Simulation summary

HSE predicts that In substituting for Ti (next to 10 Pd and 4 Ti) in Ti3Pd5 (space group P4/mmm) (1 in 12) has a density of states within about 0.4 eV of the Fermi energy of 0.518 states/eV per atom. GGA-PBEsol predicts that Al substituting for Zn (site 1 of 3) in La2Au3Zn4Ga (space group P-4m2, No. 115) (1 in 16) has a density of states within about 0.4 eV of the Fermi energy of 0.615 states/eV per atom. HSE predicts that a neutral Sc antisite on the Ca site in CaScAu4Al2 (space group R-3m, No. 166) (32-atom cell) has a density of states within about 0.4 eV of the Fermi energy of 0.335 states/eV per atom. LDA gives Nb substituting for Ta in K2TaRuO6 (space group Fm-3m, No. 225) (1 in 4) (remark: not the ground state; doubtful) a density of states within about 0.4 eV of the Fermi energy of 0.431 states/eV per atom, a spin polarisation near the Fermi level of 11.66 %, a total spin moment ms of the cell of 5.198 Bohr magnetons and a largest atomic spin magnetic moment of 0.763 Bohr magnetons.